With DFT-PBEsol, we obtain for the band of the Si-O stretch of O bonded to Si and Zr (mixed with the Zr-O stretch of O bonded to Si and Zr; one mode per cell) at the reacting site after the step Zr-O-H* + HfCl4 → Zr-O-HfCl3* + HCl (earlier: ZrCl4 binds at O-H and loses Cl as HCl, then H2O replaces the grafted group's Cl with OH, releasing HCl (three times)) on α-cristobalite SiO₂(101) surface with 4.9 single silanol groups per nm² (1.6 nm² cell) (remark: not checked against measurements; the product may have lower forms) an infrared intensity (per cell, field normal to the surface) of 280 km/mol.